First-principles data

DFT (r2SCAN) run on LaAlGe3O9 [R-3], neutral O vacancy finished: change of the net moment by a vacancy = 0.00 μB
DFT (r2SCAN) run on monoclinic CuSi2P3 [Cc, No. 9], Va_Cu^× center finished: change of the net moment by a vacancy = 0.00 μB
DFT (r2SCAN) run on rhombohedral K7Sc2In7O16 [R3m, No. 160], Va_In^× center finished: change of the net moment by a vacancy = 1 μB
DFT (r2SCAN) run on tetragonal Ta5PtZn2 [P-4m2, No. 115], Va_Zn^× center finished: change of the net moment by a vacancy = 0.00 μB
r²SCAN+rVV10 run on rhombohedral Li8Cd2As2Se3 [R-3m, No. 166], Va_Se^× center finished: change of the net moment by a vacancy = 0.00 μB
DFT (r2SCAN) run on hexagonal Al7C3N3 [P63mc, No. 186], Va_N^× center finished: change of the net moment by a vacancy = 0.00 μB
r²SCAN+rVV10 run on tetragonal RbTlAt4 [I4mm, No. 107], Va_Tl^× center finished: change of the net moment by a vacancy = 0.00 μB
r²SCAN+rVV10 run on tetragonal CaPbS2 [P4/mmm, No. 123], Va_S^× center finished: change of the net moment by a vacancy = 0.00 μB
DFT (r2SCAN) run on tetragonal Sr2MnTiO6 [P4/mbm, No. 127], Va_O^× center finished: change of the net moment by a vacancy = 0.00 μB
DFT (r2SCAN) run on Cu2AsO4 [I41/amd], neutral O vacancy finished: change of the net moment by a vacancy = 0.00 μB
DFT (r2SCAN) run on hexagonal InRe3N6 [P6322, No. 182], Va_Re^× center (remark: unsure) finished: change of the net moment by a vacancy = 0.00 μB
DFT (r2SCAN) run on rhombohedral Li2MgHfZrN4 [R3m, No. 160], Va_N^× center finished: change of the net moment by a vacancy = 0.00 μB